Calculated properties

compound, space group, system, method, remark, energy relative to the P1 structure [meV/atom]
SiO2, "I4_1/amd, #141", -, SCAN, doubtful: it includes the strain energy of another functional's geometry, 139.5
rhombohedral KIO3, "R3m, #160", R3m symmetry prior to optimization, r2SCAN, -, 7.30